Simulation summary

We ran LDA on NiAs-type VS in P63/mmc and found that its formation energy is -1.15 eV per atom. Measurements on it find a formation enthalpy of -188 kJ/mol (B8, 298 K).

When Cd1 Mg3 O6 Sn2 in P4mm is calculated with vdW-DF2 (remark: doubtful: it includes the strain energy of another functional's geometry), the formation energy is -1.94 eV per atom.

When Fe1 Hf2 Zn1 in P4/mmm is calculated with PET-OMat-S (machine-learned potential), the formation energy is -0.26 eV per atom.

We ran rev-vdW-DF2 on W3C2 in Cmcm (remark: doubtful: it includes the strain energy of another functional's geometry) and found that its formation energy is 0.07 eV per atom.

We ran TM on Al1 Nb4 Ru5 in P4/mmm (remark: doubtful: it includes the strain energy of another functional's geometry) and found that its formation energy is -0.35 eV per atom.

When Ag2ZnCl4 in Aem2 is calculated with vdW-DF2 (remark: doubtful: it includes the strain energy of another functional's geometry), the formation energy is -0.95 eV per atom.

We ran WC on Al1 Bi1 Cl6 in R$\bar{3}$ (remark: doubtful: it includes the strain energy of another functional's geometry) and found that its formation energy is -1.24 eV per atom.

We ran r2SCAN on Ca2IrZnC in P4/mmm and found that its formation energy is -0.35 eV per atom.